Q: What does r2SCAN give for interstitial O in Pb2ZrTiO6 (P4mm)?
A: The E$_{bind}$ (single O interstitial) is -1.06 eV, the excess volume of the cell with one added O atom over the pristine cell is 14.1 Å3 and the net cell magnetic moment change ΔM for one added O atom is 0.00 μB.

Q: What does r²SCAN+rVV10 give for an interstitial O atom in In$_{2}$AsP (P$\bar{4}$m2, No. 115)?
A: The E$_{bind}$ (single O interstitial) is 1.51 eV, the excess volume of the cell with one added O atom over the pristine cell is 13.5 Å3 and the net cell magnetic moment change ΔM for one added O atom is 0.00 μB.